Simulation summary

At the PBEsol level, Sr2Ca4TeSe5 [#5] shows a heat of formation of -1.97 eV/atom.
At the PBEsol level, BeZnSi2Bi4 [I-4] shows a theoretical energy gap of 0.00 eV.